Co₂Fe₃ (space group C2/m) was studied in DFT (PBEsol), where its average distance from the Co site to its 8 nearest neighbors equals 2.425 Å.